{"formula": "Ca2CoFeO6", "sg": "P-1", "xc": "r²SCAN+U", "calculated band gap E_g of the nonmetallic spin channel [eV]": 0.82}
{"formula": "SrCrFeP2", "sg": "I-4m2", "xc": "DFT-r2SCAN", "calculated band gap E_g of the nonmetallic spin channel [eV]": 0.69}
{"formula": "Ce4TiO4Te4", "sg": "C2/m", "xc": "DFT-r2SCAN", "calculated band gap E_g of the nonmetallic spin channel [eV]": 0.88}
{"formula": "Cs2BaTa6O3Br15", "sg": "P-31c", "xc": "r²SCAN+rVV10", "calculated band gap E_g of the nonmetallic spin channel [eV]": 1.78}
{"formula": "Am2PN4", "sg": "Pnma", "xc": "DFT-r2SCAN", "calculated band gap E_g of the nonmetallic spin channel [eV]": 3.49}
{"formula": "Ni3PtO6", "sg": "R3", "xc": "r²SCAN+U", "calculated band gap E_g of the nonmetallic spin channel [eV]": 2.94}
{"formula": "TiSbS3", "sg": "Pnma", "xc": "r²SCAN+rVV10", "calculated band gap E_g of the nonmetallic spin channel [eV]": 1.46}
{"formula": "Fr5PdO2Se", "sg": "P4/mmm", "xc": "r²SCAN+rVV10", "calculated band gap E_g of the nonmetallic spin channel [eV]": 1.23}
{"formula": "Ca8Fe5W3O24", "sg": "P-1", "xc": "r²SCAN+U", "calculated band gap E_g of the nonmetallic spin channel [eV]": 2.84}
{"formula": "MnFeSi", "sg": "P3m1", "xc": "DFT-r2SCAN", "calculated band gap E_g of the nonmetallic spin channel [eV]": 1.09}
{"formula": "K2CaRhO4", "sg": "P2/m", "xc": "DFT-r2SCAN", "calculated band gap E_g of the nonmetallic spin channel [eV]": 1.46}
{"formula": "Mg2Ni2RhO6", "sg": "C2/m", "xc": "r²SCAN+U", "calculated band gap E_g of the nonmetallic spin channel [eV]": 2.54}
{"formula": "Ag4ZrF10", "sg": "I4/m", "xc": "DFT-r2SCAN", "calculated band gap E_g of the nonmetallic spin channel [eV]": 3.52}
{"formula": "Rb2CuMnI6", "sg": "Cm", "xc": "r²SCAN+U+rVV10", "calculated band gap E_g of the nonmetallic spin channel [eV]": 3.06}
{"formula": "Li4NiRhO6", "sg": "C2", "xc": "r²SCAN+U", "calculated band gap E_g of the nonmetallic spin channel [eV]": 1.39}
{"formula": "KMgFe2Cl8", "sg": "C2/m", "xc": "r²SCAN+U+rVV10", "calculated band gap E_g of the nonmetallic spin channel [eV]": 5.33}
{"formula": "RbV5Se8", "sg": "C2/m", "xc": "DFT-r2SCAN", "calculated band gap E_g of the nonmetallic spin channel [eV]": 1.06}
{"formula": "Rb4FeSe4", "sg": "P4_2/nmc", "xc": "r²SCAN+rVV10", "calculated band gap E_g of the nonmetallic spin channel [eV]": 1.49}
{"formula": "Cs3Ca4F12", "sg": "Im-3m", "xc": "DFT-r2SCAN", "calculated band gap E_g of the nonmetallic spin channel [eV]": 8.15}
{"formula": "SnV5(PO4)6", "sg": "P1", "xc": "r²SCAN+U", "calculated band gap E_g of the nonmetallic spin channel [eV]": 1.67}
{"formula": "Na2U2HfTe6", "sg": "C2/m", "xc": "r²SCAN+rVV10", "calculated band gap E_g of the nonmetallic spin channel [eV]": 1.49}
{"formula": "K3Ce3PuS8", "sg": "R-3m", "xc": "r²SCAN+rVV10", "calculated band gap E_g of the nonmetallic spin channel [eV]": 3.06}
{"formula": "Cs2KF4", "sg": "I4/mmm", "xc": "DFT-r2SCAN", "calculated band gap E_g of the nonmetallic spin channel [eV]": 7.32}
{"formula": "FrLiCmO3", "sg": "Cmcm", "xc": "DFT-r2SCAN", "calculated band gap E_g of the nonmetallic spin channel [eV]": 4.09}